First-principles data

Crystal; Symmetry; System; expt.; Theory; Remark; Result
Se₁₀Sn₂TiZr₂; P3m1; [1-100] axis strained uniaxially by -1.6%; -; HSE06+D3; -; "unit-cell parameter a 3.709 Å; lattice parameter c 31.56 Å; crystallographic density Dx 5.501 g/cc; mean distance to the closest neighbouring atom 2.645 Å; shortest bond length from Ti to its first coordination sphere 2.562 Å; distance from titanium to the furthest atom in its first coordination sphere 2.598 Å"
FeMn₃Si₄Y₂; P-4m2; -; -; PBEsol; -; "unit-cell parameter a 3.844 Å; lattice parameter c 10.14 Å; crystallographic density Dx 5.662 g/cc; mean distance to the closest neighbouring atom 2.453 Å"
K₈Li₃NaP₄; Imm2; -; -; r2SCAN; -; "unit-cell parameter a 4.953 Å; b lattice parameter 21.25 Å; lattice parameter c 8.557 Å; crystallographic density Dx 1.772 g/cc; mean distance to the closest neighbouring atom 3.060 Å"
Sc₂C (discandium carbide); P-3m1; under 4 GPa pressure; -; r2SCAN; -; "unit-cell parameter a 3.286 Å; lattice parameter c 5.552 Å; crystallographic density Dx 3.261 g/cc; mean distance to the closest neighbouring atom 2.263 Å; shortest bond length from C to its first coordination sphere 2.263 Å; distance from carbon to the furthest atom in its first coordination sphere 2.263 Å"
rock-salt CaO; Fm-3m; -; a = 4.811 Å (cubic), density = 3.4 g/cm³ (cubic, 293 K); r2SCAN; -; "unit-cell parameter a 4.809 Å; crystallographic density Dx 3.349 g/cc; mean distance to the closest neighbouring atom 2.405 Å"
GaN₆Sc₅; P4/mmm; -; -; r2SCAN; -; "unit-cell parameter a 3.170 Å; lattice parameter c 13.36 Å; crystallographic density Dx 4.682 g/cc; mean distance to the closest neighbouring atom 2.192 Å"
Fe₂Ga₂Ir₂TiZr; P-4m2; P-4m2 ordered phase, 100% dissimilar pairs; -; r2SCAN; -; "unit-cell parameter a 4.288 Å; lattice parameter c 6.098 Å; crystallographic density Dx 11.47 g/cc; mean distance to the closest neighbouring atom 2.611 Å"
CO₂ (carbon dioxide); P4₂/mnm; -; -; HSE06+D3; doubtful: two programs disagree under rVV10; unit-cell parameter a 4.347 Å
Hf₃Mn₂Pd; P4/mmm; -1% isotropic strain within the (110) plane; -; r2SCAN; -; "unit-cell parameter a 3.188 Å; lattice parameter c 9.503 Å; crystallographic density Dx 12.93 g/cc; mean distance to the closest neighbouring atom 2.689 Å; shortest bond length from Hf to its first coordination sphere 2.639 Å; distance from hafnium to the furthest atom in its first coordination sphere 3.188 Å"
CoHf₃Ni₂Si₃; P3m1; -; -; r2SCAN; -; "unit-cell parameter a 3.938 Å; lattice parameter c 10.81 Å; crystallographic density Dx 9.109 g/cc; mean distance to the closest neighbouring atom 2.435 Å; shortest bond length from Ni to its first coordination sphere 2.412 Å; distance from nickel to the furthest atom in its first coordination sphere 3.206 Å"
C₂InSnTi₄; P-6m2; -; -; r2SCAN; -; "unit-cell parameter a 3.148 Å; lattice parameter c 13.93 Å; crystallographic density Dx 6.237 g/cc; mean distance to the closest neighbouring atom 2.343 Å"
F₅N₂Sb; Immm; -; -; HSE06+D3; -; "unit-cell parameter a 4.050 Å; crystallographic density Dx 2.899 g/cc; mean distance to the closest neighbouring atom 1.689 Å"